[LAK] cubic OsS₂ [#205], cell parameters taken from FeS₂: computed bandgap energy = 0.28 eV [experiment: unstrained OsS2 (pyrite, Pa-3): optical gap 2.0 eV (polycrystal)]
[GW (G0W0 from PBE)] 3C-SiC [F-43m], at 5 GPa: computed bandgap energy = 2.21 eV [experiment: SiC (β (cubic, 3C), F-43m) at ambient pressure: band gap 2.3 eV]
[PBEsol] cubic ScAg₂Ga [#225]: computed bandgap energy = 0.00 eV
[HSEsol] orthorhombic SiS₂ [#72], +3.6% [100] uniaxial strain: computed bandgap energy = 3.74 eV
[PBE] monoclinic TlBiTe₂ [#12]: computed bandgap energy = 0.39 eV
[HSE06@PBE] defect chalcopyrite ZnGa₂Te₄: computed bandgap energy = 1.58 eV [experiment: band gap 1.35 eV (defect chalcopyrite, 298 K)]
[GW (G0W0 from PBE)] rock-salt RbI [Fm-3m]: computed bandgap energy = 5.96 eV [experiment: band gap 6.3 eV (NaCl structure)]
[HSE06@PBE] tetragonal MgZn₂S₃ [#119]: computed bandgap energy = 3.65 eV
[HSE06] Al2PAs [P-4m2]: computed bandgap energy = 1.92 eV
[r2SCAN] trigonal InGaNAs [#156]: computed bandgap energy = 0.00 eV
[r2SCAN] hexagonal LaCu₂ [#191], uniaxial [0001] strain of +2.4%, laterally clamped: computed bandgap energy = 0.00 eV
[GW (G0W0 from PBEsol)] cubic NaLiSe [#216]: computed bandgap energy = 4.09 eV